DFT results

r2SCAN+D3(BJ) run on HfTiS3Se [No. 6] finished: average Ti-site bond length (6 nearest neighbors) = 2.466 Å
HSE06+D3 run on TiSn2S4Se2 [No. 8] finished: average Ti-site bond length (6 nearest neighbors) = 2.481 Å
r2SCAN+D3(BJ) run on VTiSe3Te [No. 8] finished: average Ti-site bond length (6 nearest neighbors) = 2.603 Å
r2SCAN+D3(BJ) run on TiZrS2Se2 [No. 12] finished: average Ti-site bond length (6 nearest neighbors) = 2.495 Å
HSE06+D3 run on TiSeS4 [No. 10] finished: average Ti-site bond length (6 nearest neighbors) = 2.419 Å
DFT (r2SCAN) run on Mg3LuTi2N3O3 [No. 12] finished: average Ti-site bond length (6 nearest neighbors) = 2.148 Å
rev-vdW-DF2 run on Hf2TiS4Se2 [No. 8] finished: average Ti-site bond length (6 nearest neighbors) = 2.477 Å
DFT (r2SCAN) run on Ti5VC6 [No. 12] finished: average Ti-site bond length (6 nearest neighbors) = 2.156 Å
DFT (r2SCAN) run on Sc3TiN4 [No. 13] finished: average Ti-site bond length (6 nearest neighbors) = 2.161 Å
r2SCAN+D3(BJ) run on BiIn2TiTe6 [No. 8] finished: average Ti-site bond length (6 nearest neighbors) = 2.841 Å
DFT (r2SCAN) run on Sr2Cu2TiSe5 [No. 12] finished: average Ti-site bond length (6 nearest neighbors) = 2.663 Å
HSE06+D3 run on TiPt2S2Se4 [No. 8] finished: average Ti-site bond length (6 nearest neighbors) = 2.491 Å
r2SCAN+D3(BJ) run on TiMo3Se6Te2 [No. 8] finished: average Ti-site bond length (6 nearest neighbors) = 2.646 Å
DFT (r2SCAN) run on ZrTiSn2S8 [C2/m] finished: average Ti-site bond length (6 nearest neighbors) = 2.464 Å
r2SCAN+D3(BJ) run on TaWTiS6 [No. 8] finished: average Ti-site bond length (6 nearest neighbors) = 2.435 Å
r2SCAN+rVV10 run on Ti2S2SeTe [Cm] finished: average Ti-site bond length (6 nearest neighbors) = 2.543 Å
rev-vdW-DF2 run on TiTe2 [C2/m] finished: average Ti-site bond length (6 nearest neighbors) = 2.767 Å